First-principles data

PBEsol on HSE06 geometries run on diamond cubic Si (Fd-3m), interstitial Ta, charge 0, spin 1/2, about C3v symmetry, nucleus: Si with 4 Si at 2.32 to 2.48 Å and 1 Ta at 2.46 Å, 2.46 Å from the atom with the most spin, mean of 3 alike (remark: sensitive to the k-mesh; the isotropic part lacks core polarization) finished: isotropic ²⁹Si hyperfine coupling a = -2.94 MHz, axial ²⁹Si hyperfine coupling b (A∥ = a + 2b) = 0.33 MHz